tetragonal SiB2S (No. 122); r²SCAN; bulk modulus B 138 GPa
trigonal V2Cd2C (No. 164); r²SCAN; mass density 7.70 g/cm3; energy relative to competing phases 27 meV/atom; cohesive energy per atom 4.12 eV per atom; DOS(EF) 0.43 per eV per atom
orthorhombic Sr2Bi2O5 (No. 62), elements: metals; HSE; lowest antisite pair formation energy 1.67 eV
trigonal V3OsBe8 (No. 156); r²SCAN; calculated band-gap energy 0.00 eV
cubic NiPSe(210) surface (No. 198), NSP calculation; r²SCAN; vacuum work function 5.12 eV
rhombohedral Gd2MgZrO6(11-20) surface (No. 146); HSE06, as a correction to r²SCAN (remark: about 0.4 eV less on a face of like energy); E_vac − EC (HSE06) 1.13 eV; IP (HSE06) 7.24 eV
trigonal Lu2O2S (No. 164); r²SCAN+rVV10; static relative permittivity εr screening a point charge 13.0
monoclinic CsRbAg2PdTe3(001) surface (No. 11); RPBE; DFT-RPBE adsorption energy Ead of molecularly adsorbed O2 -0.32 eV
monoclinic V2Si4O13 (No. 5); r²SCAN+U; volume 15.5 Å3/atom
hexagonal Ta2GaN (No. 194); r²SCAN; bulk modulus B 234 GPa
monoclinic Nd2Ti3O9 (No. 8); r²SCAN; volume 12.3 Å3/atom
orthorhombic CsLaTa2O7 (No. 26); r²SCAN; average surface energy γ_avg of the Wulff particle 0.53 J m-2; area fraction of the dominant facet family in the Wulff shape 62 %; elongation of the Wulff shape 1